Rh2NiSe4 (C2/m, monoclinic) | r²SCAN + SOC | magnetocrystalline anisotropy K 0.069 MJ/m³ | E_MAE 0.056 meV per magnetic atom
SnSr3As4 (Pnma, orthorhombic), silicon-for-arsenic substitution, on the 8d position, fractional coordinates 0.13, 0.53, 0.96 | HSE06 | (1+/0) donor level above the valence band 0.10 eV | donor ionization energy (1+/0) 1.04 eV | acceptor ionization energy (0/1-) 0.29 eV | (0/1-) acceptor level below the conduction band 0.85 eV